tetragonal ordered Cs0.5Li0.5CrAs in P4/nmm, No. 129; r2SCAN+rVV10; density: 4.79 g/cm³; energy above competing phases: 72 meV/atom; cohesive energy: 3.08 eV/atom; states at Fermi level: 0.61 per eV per atom
orthorhombic ScMnAl in Imma, No. 74; r2SCAN; density: 3.99 g/cm³; energy above competing phases: -1 meV/atom; cohesive energy: 4.01 eV/atom; states at Fermi level: 0.76 per eV per atom
rhombohedral FeCrO2 in R-3m, No. 166; r2SCAN+U; density: 5.10 g/cm³; states at Fermi level: 0.212 per eV per atom
cubic Nb3W in Pm-3n, No. 223; r2SCAN; density: 10.81 g/cm³; energy above competing phases: 97 meV/atom; cohesive energy: 6.74 eV/atom; states at Fermi level: 1.27 per eV per atom
orthorhombic LaPaAl2 in Amm2, No. 38; r2SCAN; density: 6.60 g/cm³; energy above competing phases: 281 meV/atom; cohesive energy: 4.50 eV/atom; states at Fermi level: 0.80 per eV per atom
layered LiCrO2 in R-3m; r2SCAN; density: 4.36 g/cm³; cohesive energy: 5.12 eV/atom
triclinic Ca2Ni3F15 in P1, No. 1; r2SCAN+U; density: 3.63 g/cm³
TaRu in P2/m; PBE; density: 14.64 g/cm³; energy above competing phases: -74 meV/atom; cohesive energy: 7.77 eV/atom; states at Fermi level: 0.84 per eV per atom [experimental value: TaRu (L1_0, P4/mmm): density 14.83 g/cm³]
W2Co2SiP in Cmcm; r2SCAN; density: 12.81 g/cm³; energy above competing phases: 126 meV/atom; cohesive energy: 5.81 eV/atom; states at Fermi level: 0.31 per eV per atom
monoclinic KBaVS4 in P21/m, No. 11; PBE; density: 2.84 g/cm³; energy above competing phases: -28 meV/atom; cohesive energy: 4.32 eV/atom
TiO2(B) in C2/m; r2SCAN; density: 3.67 g/cm³; energy above competing phases: 71 meV/atom; cohesive energy: 6.71 eV/atom [experimental value: density 3.73 g/cm³ (TiO2(B), monoclinic); TiO2 (phase not stated): cohesive energy 1913 kJ/mol (atomisation enthalpy at 298 K)]
Th2Os3Ir3Si4 in P6/mmm, no spin; r2SCAN; density: 14.35 g/cm³; cohesive energy: 7.15 eV/atom; states at Fermi level: 0.433 per eV per atom